Computed values

## diamond cubic Si, substitutional Au atom next to an interstitial vanadium atom, charge 0, spin 1, about C3v symmetry, nucleus: V with 9 Si at 2.46 to 2.75 Å and 1 Au at 2.58 Å, part of the defect and with the most spin
HSE06 results
remark: transition-metal guests' couplings missed their lab check; the orbital term is left out, and may be large
principal ⁵¹V hyperfine value (smallest in size): -95.9 MHz
principal ⁵¹V hyperfine value (middle in size): -95.9 MHz
principal ⁵¹V hyperfine value (largest in size): -157 MHz
core-polarization part of the isotropic ⁵¹V hyperfine coupling: -280 MHz